DFT results

Within a learned potential, on a structure that the potential relaxed and DFT didn't, Li6SbH2Cl [Fm-3m] is found to have a mean atomic volume of the structure optimised with a machine-learned potential and not with DFT of 13.38 A^3/atom, an E$_f$ (MLIP energy and geometry, not DFT-relaxed) of -0.832 eV per atom and an energy relative to competing phases from a machine-learning potential, on a geometry optimized with the potential but not with DFT of 81 meV per atom.
SrPtTe [P6$_3$/mmc] was studied in a learned potential, on a structure that the potential relaxed and DFT didn't, where its mean atomic volume of the structure optimised with a machine-learned potential and not with DFT equals 25.55 A^3/atom, its E$_f$ (MLIP energy and geometry, not DFT-relaxed) equals -1.149 eV per atom and its energy relative to competing phases from a machine-learning potential, on a geometry optimized with the potential but not with DFT equals 199 meV per atom.
Within a learned potential, on a structure that the potential relaxed and DFT didn't, yttrium sesquitelluride (Y$_2$Te$_3$) [Pnma] is found to have a mean atomic volume of the structure optimised with a machine-learned potential and not with DFT of 32.25 A^3/atom, an E$_f$ (MLIP energy and geometry, not DFT-relaxed) of -1.564 eV per atom and an energy relative to competing phases from a machine-learning potential, on a geometry optimized with the potential but not with DFT of 108 meV per atom.
RbYMgS3 [Cmcm] was studied in a learned potential, on a structure that the potential relaxed and DFT didn't, where its mean atomic volume of the structure optimised with a machine-learned potential and not with DFT equals 26.21 A^3/atom, its E$_f$ (MLIP energy and geometry, not DFT-relaxed) equals -1.961 eV per atom and its energy relative to competing phases from a machine-learning potential, on a geometry optimized with the potential but not with DFT equals 72 meV per atom.